Computed values

Crystal, Space group, Theory, Result
ZnPtCa, "P-62m, #189", r²SCAN, imaginary part of the dielectric constant due to interband transitions at 3 eV 8.2; imaginary part of the dielectric constant due to interband transitions at 5 eV 4.5
AlSrBa, "I4mm, #107", r²SCAN, imaginary part of the dielectric constant due to interband transitions at 0.5 eV 41; imaginary part of the dielectric constant due to interband transitions at 0.75 eV 43; imaginary part of the dielectric constant due to interband transitions at 1 eV 25; imaginary part of the dielectric constant due to interband transitions at 1.25 eV 19; imaginary part of the dielectric constant due to interband transitions at 1.5 eV 15; imaginary part of the dielectric constant due to interband transitions at 2 eV 8.9
Ru4SrP3, "P4/mmm, #123", r²SCAN, imaginary part of the dielectric constant due to interband transitions at 0.5 eV 47; imaginary part of the dielectric constant due to interband transitions at 0.75 eV 36; imaginary part of the dielectric constant due to interband transitions at 1 eV 29; imaginary part of the dielectric constant due to interband transitions at 1.25 eV 17; imaginary part of the dielectric constant due to interband transitions at 1.5 eV 16; imaginary part of the dielectric constant due to interband transitions at 2 eV 13
Sn2CuSr, "Cmcm, #63", r²SCAN, imaginary part of the dielectric constant due to interband transitions at 3 eV 15; imaginary part of the dielectric constant due to interband transitions at 5 eV 6.0
Ir5HfSc4, "P4/mmm, #123", r²SCAN, imaginary part of the dielectric constant due to interband transitions at 3 eV 9.0; imaginary part of the dielectric constant due to interband transitions at 5 eV 18
Y6In5Ga, Cmmm, r²SCAN, imaginary part of the dielectric constant due to interband transitions at 0.5 eV 12; imaginary part of the dielectric constant due to interband transitions at 0.75 eV 16; imaginary part of the dielectric constant due to interband transitions at 1 eV 37; imaginary part of the dielectric constant due to interband transitions at 1.25 eV 44; imaginary part of the dielectric constant due to interband transitions at 1.5 eV 34; imaginary part of the dielectric constant due to interband transitions at 2 eV 26
Mn2NbGa, P4/mmm, r²SCAN, imaginary part of the dielectric constant due to interband transitions at 0.5 eV 44; imaginary part of the dielectric constant due to interband transitions at 0.75 eV 34; imaginary part of the dielectric constant due to interband transitions at 1 eV 27; imaginary part of the dielectric constant due to interband transitions at 1.25 eV 21; imaginary part of the dielectric constant due to interband transitions at 1.5 eV 17; imaginary part of the dielectric constant due to interband transitions at 2 eV 19
Zr4C3P, P63/mmc, r²SCAN, imaginary part of the dielectric constant due to interband transitions at 3 eV 13; imaginary part of the dielectric constant due to interband transitions at 5 eV 9.4
GaPt2BaGe, "I4mm, #107", r²SCAN, imaginary part of the dielectric constant due to interband transitions at 0.5 eV 55; imaginary part of the dielectric constant due to interband transitions at 0.75 eV 30; imaginary part of the dielectric constant due to interband transitions at 1 eV 18; imaginary part of the dielectric constant due to interband transitions at 1.25 eV 14; imaginary part of the dielectric constant due to interband transitions at 1.5 eV 15; imaginary part of the dielectric constant due to interband transitions at 2 eV 6.0
Al11Ba3, "Immm, #71", r²SCAN, imaginary part of the dielectric constant due to interband transitions at 3 eV 15; imaginary part of the dielectric constant due to interband transitions at 5 eV 3.7
Mo2LaGe2C, "P4/mmm, #123", r²SCAN, imaginary part of the dielectric constant due to interband transitions at 3 eV 20; imaginary part of the dielectric constant due to interband transitions at 5 eV 10
Zn5La6Ca, "Cmmm, #65", r²SCAN, imaginary part of the dielectric constant due to interband transitions at 0.5 eV 87; imaginary part of the dielectric constant due to interband transitions at 0.75 eV 51; imaginary part of the dielectric constant due to interband transitions at 1 eV 39; imaginary part of the dielectric constant due to interband transitions at 1.25 eV 35; imaginary part of the dielectric constant due to interband transitions at 1.5 eV 32; imaginary part of the dielectric constant due to interband transitions at 2 eV 19
Al7Ag5, "Pm, #6", r²SCAN, imaginary part of the dielectric constant due to interband transitions at 3 eV 12; imaginary part of the dielectric constant due to interband transitions at 5 eV 2.9
Ti4CSb, C2/c, r²SCAN, imaginary part of the dielectric constant due to interband transitions at 0.5 eV 52; imaginary part of the dielectric constant due to interband transitions at 0.75 eV 40; imaginary part of the dielectric constant due to interband transitions at 1 eV 32; imaginary part of the dielectric constant due to interband transitions at 1.25 eV 31; imaginary part of the dielectric constant due to interband transitions at 1.5 eV 25; imaginary part of the dielectric constant due to interband transitions at 2 eV 17
CaAg2Cs3Br9, "P-3m1, #164", r²SCAN+rVV10, imaginary part of the dielectric constant due to interband transitions at 0.5 eV 22; imaginary part of the dielectric constant due to interband transitions at 0.75 eV 13; imaginary part of the dielectric constant due to interband transitions at 1 eV 5.1; imaginary part of the dielectric constant due to interband transitions at 1.25 eV 1.5; imaginary part of the dielectric constant due to interband transitions at 1.5 eV 1.6; imaginary part of the dielectric constant due to interband transitions at 2 eV 2.8
ScNi4Bi, F-43m, r²SCAN, imaginary part of the dielectric constant due to interband transitions at 0.5 eV 29; imaginary part of the dielectric constant due to interband transitions at 0.75 eV 40; imaginary part of the dielectric constant due to interband transitions at 1 eV 73; imaginary part of the dielectric constant due to interband transitions at 1.25 eV 51; imaginary part of the dielectric constant due to interband transitions at 1.5 eV 41; imaginary part of the dielectric constant due to interband transitions at 2 eV 36
AuLa5, "P4/mmm, #123", r²SCAN, imaginary part of the dielectric constant due to interband transitions at 0.5 eV 59; imaginary part of the dielectric constant due to interband transitions at 0.75 eV 53; imaginary part of the dielectric constant due to interband transitions at 1 eV 42; imaginary part of the dielectric constant due to interband transitions at 1.25 eV 39; imaginary part of the dielectric constant due to interband transitions at 1.5 eV 32; imaginary part of the dielectric constant due to interband transitions at 2 eV 21
In3PdNb12, "Pmmm, #47", r²SCAN, imaginary part of the dielectric constant due to interband transitions at 3 eV 18; imaginary part of the dielectric constant due to interband transitions at 5 eV 9.6
NbTeSe, "R3m, #160", r²SCAN+rVV10, imaginary part of the dielectric constant due to interband transitions at 0.5 eV 0.00; imaginary part of the dielectric constant due to interband transitions at 0.75 eV 1.0; imaginary part of the dielectric constant due to interband transitions at 1 eV 7.7; imaginary part of the dielectric constant due to interband transitions at 1.25 eV 11; imaginary part of the dielectric constant due to interband transitions at 1.5 eV 8.3; imaginary part of the dielectric constant due to interband transitions at 2 eV 8.0
MgGa4Al, C2/m, r²SCAN, imaginary part of the dielectric constant due to interband transitions at 0.5 eV 162; imaginary part of the dielectric constant due to interband transitions at 0.75 eV 106; imaginary part of the dielectric constant due to interband transitions at 1 eV 60; imaginary part of the dielectric constant due to interband transitions at 1.25 eV 37; imaginary part of the dielectric constant due to interband transitions at 1.5 eV 30; imaginary part of the dielectric constant due to interband transitions at 2 eV 26
Sc2SiSe, "R-3m, #166", r²SCAN, imaginary part of the dielectric constant due to interband transitions at 0.5 eV 16; imaginary part of the dielectric constant due to interband transitions at 0.75 eV 16; imaginary part of the dielectric constant due to interband transitions at 1 eV 16; imaginary part of the dielectric constant due to interband transitions at 1.25 eV 18; imaginary part of the dielectric constant due to interband transitions at 1.5 eV 18; imaginary part of the dielectric constant due to interband transitions at 2 eV 12
Rh7Fe9, "Pm-3m, #221", r²SCAN, imaginary part of the dielectric constant due to interband transitions at 0.5 eV 18; imaginary part of the dielectric constant due to interband transitions at 0.75 eV 26; imaginary part of the dielectric constant due to interband transitions at 1 eV 46; imaginary part of the dielectric constant due to interband transitions at 1.25 eV 28; imaginary part of the dielectric constant due to interband transitions at 1.5 eV 22; imaginary part of the dielectric constant due to interband transitions at 2 eV 26
FeMnScC2, "I-4m2, #119", r²SCAN, imaginary part of the dielectric constant due to interband transitions at 3 eV 13; imaginary part of the dielectric constant due to interband transitions at 5 eV 12
SrNi4Sb12, Im-3, r²SCAN, imaginary part of the dielectric constant due to interband transitions at 3 eV 21; imaginary part of the dielectric constant due to interband transitions at 5 eV 6.3